Compound, Symmetry, System, Theory, Result
AlCsTe2, C2/c, -, HSE06, computed least direct gap 2.78 eV
delafossite CuO2Rh, -, temperature: 300, r2SCAN+U, lattice thermal conductivity along c at 300 K by the Boltzmann equation in r2SCAN+U 68.36 W/(m K)